{"formula": "wurtzite AlN with 8.33% Zn and 8.33% Zr on the cation sublattice", "case": "(0001) film at +2% biaxial strain, one quasi-random Al40Zn4Zr4N48 cell, single domain", "xc": "r²SCAN", "remark": "not checked against measurements", "piezoelectric constant e33 [C/m²]": 2.16, "piezoelectric constant e31 [C/m²]": -0.50, "piezoelectric constant e15 [C/m²]": -0.18, "piezoelectric constant e31,f of a clamped film [C/m²]": -1.37}